DFT results

crystal; system; method; d_min(O–Ru), adsorbate O to surface Ru [angstrom]; d_min(C–Ru), adsorbate C to surface Ru [angstrom]; longest O–C bond in the adsorbed species [angstrom]; internal O-H bond length of the adsorbate [angstrom]
COOH adsorbed on Ru(0001) precovered with 11.8 F per nm²; 1.02 nm² cell; rev-vdW-DF2; 2.12; 2.07; 1.28; 1.01